surface dissociation step C<sub>2</sub>H<sub>2</sub>(ad) → 2 CH(ad) on ruthenium(0001) by optB88-vdW//rev-vdW-DF2 (remark: not checked against measurements) → ΔE<sub>r</sub> (each adsorbed species calculated separately) -0.45 eV
MoSi2-type Ti<sub>2</sub>Zn by rev-vdW-DF2 → V/N 16.0 Å³/atom
germanium in Fd-3m, cubic, interstitial copper at a coherent (111) twin boundary, net charge +1 e by PBEsol on rescaled r2SCAN geometries (VASP) (remark: not checked against measurements) → segregation energy for the most stable site in the planar fault, with negative values meaning binding -0.069 eV
C15 Al<sub>2</sub>La by r2SCAN with spin–orbit coupling (remark: not checked against measurements) → ballistic conductance per unit area across the (001) plane 0.452 ×10¹⁵ S/m², ballistic conductance per unit area across the (110) plane 0.445 ×10¹⁵ S/m², ballistic conductance per unit area across the (111) plane 0.451 ×10¹⁵ S/m², direction-averaged specific Sharvin conductance 0.451 ×10¹⁵ S/m²
loss of one H atom from adsorbed CH<sub>3</sub>NHCH<sub>2</sub> to the Ni(111) surface, leaving CH<sub>3</sub>NHCH* and H* by rev-vdW-DF2 (remark: not checked against measurements) → ΔE<sub>r</sub> (each adsorbed species calculated separately) -0.05 eV
amorphous SiO<sub>2</sub> surface bearing 4.1 OH groups per nm², Hf(NO3)4 adsorbed on a full inhibitor layer of acetic acid (bound by AcOH + OH* → C2H3O2* + H2O; 3.4 per nm²), less one molecule per cell,, slab cell with a surface area of 1.45 nm² by transition-state theory on rev-vdW-DF2//r2SCAN+rVV10 (remark: not checked against measurements; one patch of a glass that a learned potential made; the slab has a lower form; with estimated vibrations) → Arrhenius activation energy E<sub>a</sub>,des for desorption of the intact molecule, T = 250 °C 1.19 eV, log10[k<sub>des</sub>,mol (s⁻¹)] at 150 °C 5.7, log10[k<sub>des</sub>,mol (s⁻¹)] at 250 °C 8.4, log10[k<sub>des</sub>,mol (s⁻¹)] at 350 °C 10.3
monoclinic HfO2 in P21/c, F on O's site next to interstitial F, charge -1, spin 1/2, on the O site with 3 Hf at a mean 2.08 Å, about C1 symmetry, nucleus: F with 3 Hf at 2.18 to 2.30 Å, 1 F at 2.23 Å and 1 O at 2.39 Å, part of the defect, 2.3 Å from the atom with the most spin by DD-PBE0 on HSE06 geometries → a<sub>iso</sub>(¹⁹F) 5.63 MHz, axial component b of the fluorine-19 hyperfine interaction (A∥ = a<sub>iso</sub> + 2b) 4.93 MHz, site spin magnetisation (Voronoi-cell integration) 0.007 electrons
rebonded SB step model of otherwise clean Si(001)-(2 × 1), reaction CH3* + H* → CH4(g) (recombinative desorption) at two neighbouring rebonded atoms at a step's foot (Si-CH3 and Si-H), lateral cell area of 4.73 nm² by RPBE//r2SCAN+rVV10 (remark: r2SCAN+rVV10 missed its lab check on barriers; a structure isn't fully relaxed; its electronic state is in doubt; the steps were kept buckled, though a level form with spins is lower in some methods) → forward activation energy 2.88 eV
gas-phase reaction Sn(iPr)4 → SnH(iPr)3 + propene by transition-state theory on PBE0-D3(BJ) (remark: not checked against measurements) → log10 of the high-pressure-limit rate constant in s⁻¹ at 200 °C -20.5, log10 of the high-pressure-limit rate constant in s⁻¹ at 300 °C -14.6, log10 of the high-pressure-limit rate constant in s⁻¹ at 400 °C -10.3
anatase TiO<sub>2</sub> with 1 Ti replaced by Sn in a supercell of 8 formula units, pseudomorphic (001) layer, biaxial strain ε<sub>∥</sub> = 0%, P-42m, indexed on the ideal anatase cell with b ≥ a, one domain, constant-strain conditions at 0 K by r2SCAN+rVV10 with PBEsol's Born charges and ε∞ (remark: this method missed its lab check) → relative permittivity normal to the film between −1 and +1 MV/cm 23.8, through-thickness polarization induced by a 1 MV/cm field 2.02 μC/cm², out-of-plane W<sub>st</sub> at 1 MV/cm 1.01 J/cm³
Mg_Ga at the 180° domain wall parallel to (10-10) in hexagonal wurtzite GaN, zigzag inversion domain boundary (IDB*), charge state q = -1, one defect per 197 Å² of wall, planar wall motion by r2SCAN on r2SCAN+rVV10 geometries (remark: not checked against measurements) → E<sub>b</sub> of the pristine domain wall (same wall area) 6.649 eV
low-density non-crystalline InGaZnO<sub>4</sub> (mass density 5.53 g/cm³), O atom (bonded to 2 Ga and 1 Zn; 3.40 Å from the defect) at interstitial H (charge -1; as a hydroxyl; nearest metals In at 2.5 Å, In at 2.7 Å, Ga at 2.9 Å, In at 3.0 Å and Ga at 3.0 Å) by LAK on r2SCAN geometries (remark: such values missed their lab check; a learned potential made the glass; it may ionize in a larger cell; metals trap two of the electrons, and in HSE06 such forms are almost never as stable as charge +1) → oxygen-17 quadrupolar coupling C_Q 4.69 MHz